Simulation summary

Formula & Space group & Theory & Conductivity mass with 10²¹ holes per cm³ at 600 K [mₑ] & Seebeck coefficient with 10²¹ holes per cm³ at 600 K from the bands alone [μV/K] & Ratio of the best axis's peak power factor with electrons at 600 K to the worst axis's at that doping & Ratio of the best axis's peak power factor with holes at 600 K to the worst axis's at that doping & Complexity factor with 10²¹ electrons per cm³ at 600 K & Complexity factor with 10²¹ holes per cm³ at 600 K \\
\hline
Tl2Pd3S4 (thallium palladium sulfide) & No. 69 & Boltzmann transport at a constant relaxation time (r²SCAN's bands fitted to HSE06's, with spin-orbit coupling) & 3.00 & 129 & 3.2 & 2.2 & 5.2 & 0.8 \\